{"formula": "the reaction CO* → C* + O* on Mo(110) precovered with 2.3 acac per nm²", "case": "1.75 nm² cell, acac: acetylacetonate", "xc": "rev-vdW-DF2", "remark": "this method missed its lab check on clean surfaces' barriers; the layer has a lower arrangement that the search missed; the clean surface's cell may differ in width", "energy of the transition state less that on the clean surface, both relative to the gas [eV]": -0.06}